Calculated properties

With DFT-PBE, we obtain for Co6Ge6Ta (P6/mmm, hexagonal) (-1% [1-100] uniaxial strain) a mean lateral strain ε_lat of 0.233 %.

Calculations on BInN2 (P-4m2, tetragonal) (+1% [110] uniaxial strain) with DFT-PBE yield a mean lateral strain ε_lat of -0.304 %.

Calculations on Co3NiSi8 (I4/mmm, tetragonal) (+1.5% [110] uniaxial strain) with DFT-PBE yield a mean lateral strain ε_lat of -0.452 %.

Calculations on C2SiTi (R3m, rhombohedral) (+1.6% [11-20] uniaxial strain) with DFT-PBEsol yield a mean lateral strain ε_lat of -0.392 %.

Calculations on S8Sn3Ti (R-3m, rhombohedral) (+2% [11-20] uniaxial strain) with DFT-PBEsol yield a mean lateral strain ε_lat of -0.480 %.

With DFT-PBEsol, we obtain for GaN3ScY (P3m1, trigonal) (-1% [11-20] uniaxial strain) a mean lateral strain ε_lat of 0.360 %.

With DFT-PBEsol, we obtain for Ge2MgO6Zn (R3, rhombohedral) (-0.8% [0001] uniaxial strain) a mean lateral strain ε_lat of 0.157 %.

Calculations on MoS4Se4W3 (P3m1, trigonal) (+2.4% [1-100] uniaxial strain) with PBE+D3(BJ) yield a mean lateral strain ε_lat of -0.397 %.

With DFT-PBE, we obtain for rhombohedral lanthanum gallate (R-3c, rhombohedral) (+1.5% [0001] uniaxial strain) a mean lateral strain ε_lat of -0.328 %.

With DFT-PBE, we obtain for ψ-Au3In2 (-0.5% [11-20] uniaxial strain) a mean lateral strain ε_lat of 0.255 %.

Calculations on MoO6TaV2 (R3, rhombohedral) (+0.5% [0001] uniaxial strain) with DFT-PBE yield a mean lateral strain ε_lat of -0.226 %.

Calculations on CaCuMgS3 (P-6, hexagonal) (+3% [0001] uniaxial strain) with DFT-PBE yield a mean lateral strain ε_lat of -0.430 %.

Calculations on Ga2TeSe (P-6m2) (+0.8% uniaxial strain along [1-100]) with PBE+D3(BJ) yield a mean lateral strain ε_lat of -0.159 %.

With DFT-PBEsol, we obtain for wurtzite GaSb (P63mc) (-1.2% uniaxial strain along [11-20]) a mean lateral strain ε_lat of 0.309 %.

Calculations on ClNi3PSn2 (R3m, rhombohedral) (+1% [11-20] uniaxial strain) with DFT-PBE yield a mean lateral strain ε_lat of -0.281 %.

With DFT-PBE, we obtain for CdMgSSe (P3m1, trigonal) (+1.5% [1-100] uniaxial strain) a mean lateral strain ε_lat of -0.508 %.